harmonic transition-state theory on r²SCAN+rVV10//rev-vdW-DF2 predicts that the reaction cyclo[CH2CH2CH2CH2CHCH]* → cyclo[CH2CH2CH2CHCHCH]* + H* on Al-terminated γ-TiAl(110) (remark: the same calculation in rev-vdW-DF2 missed its lab check on barriers; the slab's lower magnetic state isn't used) has a log10 of the forward rate constant in s⁻¹ (200 °C) of 0.8, a log10 of the forward rate constant in s⁻¹ (300 °C) of 2.8, a log10 of the forward rate constant in s⁻¹ (400 °C) of 4.2, a log10 of the backward rate constant in s⁻¹ (300 °C, per site at unit coverages) of 1.6 and a log10 of the reaction probability per collision from the gas (300 °C) of -8.4.
harmonic transition-state theory on optB88-vdW//rev-vdW-DF2 gives the transfer of one hydrogen atom from CH$_{3}$OH* to the surface, leaving CH$_{2}$OH*, on Ru(0001) initially covered with 1.3 EtCp groups/nm² (periodic surface cell of 1.59 square nanometres) (remark: the same calculation in rev-vdW-DF2 missed its lab check on clean surfaces' barriers) a log10 of the forward rate constant in s⁻¹ (200 °C) of 4.4, a log10 of the forward rate constant in s⁻¹ (300 °C) of 5.7, a log10 of the forward rate constant in s⁻¹ (400 °C) of 6.6 and a log10 of the backward rate constant in s⁻¹ (300 °C, per site at unit coverages) of 5.2.
DFT-PBEsol gives the band of the Hf-O stretch of O bonded to two Al and Hf (mixed with the skeletal bend at Al bonded to six O; Al-O stretch of O bonded to two Al and Hf; one mode per cell) at the reacting site after the step O-H* + HfI4 → O-HfI3* + HI on surface-hydroxylated α-Al$_{2}$O$_{3}$(0001) with bridge-bonded OH at an areal density of 15.3 nm⁻² (slab model with a cell area of 1.4 nm²) (remark: such values missed their lab check in r2SCAN+rVV10; the product may have lower forms) a harmonic wavenumber of 752 cm-1.
HSE06 on r²SCAN+rVV10 geometries predicts that sphalerite-structure GaN:Nd (33.3 at.% of cations) (zero pressure, one Ga$_{32}$Nd$_{16}$N$_{48}$ SQS) (remark: not checked against measurements; sensitive to the k-mesh or electronic state) has an energy relative to the wurtzite phase of 59.1 meV per formula unit.